{"formula": "amorphous 1:1:4 indium-gallium-zinc oxide", "case": "Zn atom (bonded to 4 O; 3.32 Å from the defect) at an O vacancy (charge +2; the missing O was bonded to 4 Zn; nearest metals Zn at 2.0 Å, Zn at 2.1 Å, Zn at 2.2 Å, Zn at 2.8 Å and Zn at 3.3 Å)", "xc": "LAK on r2SCAN geometries", "remark": "such values missed their lab check; a learned potential made the glass", "⁶⁷Zn quadrupolar coupling constant C_Q [MHz]": -20.0}
{"formula": "LuAgPb", "sg": "P6̄2m", "case": "after r2SCAN structural relaxation", "xc": "r2SCAN + spin-orbit coupling", "average Fermi velocity [×10⁵ m/s]": 4.19}
{"formula": "SiPh(OMe)3 adsorbed on 4H-SiC(0001), with one OH on each top Si atom", "case": "associative (non-dissociative) adsorption at 0.56 nm⁻²", "xc": "r2SCAN+rVV10", "remark": "an idealized termination", "slab deformation energy [eV]": 0.14, "molecular deformation energy on adsorption [eV]": 0.06, "interaction term of the adsorption energy, with adsorbate and surface in their deformed geometries [eV]": -1.15, "non-local van der Waals contribution to the adsorption energy [eV]": -0.62}
{"formula": "beta-Ga₂O₃", "case": "(Ge_Ga–V_Ga) defect complex, charge -2, on the Ga site with 4 O at 1.84 to 1.87 Å, atom: O with 3 Ga at 1.89 to 1.94 Å, 2.0 Å from the defect", "xc": "DFT (r2SCAN)", "O Bader charge q (ground state) [e]": -1.27, "change in O Bader charge relative to the perfect crystal [e]": 0.04}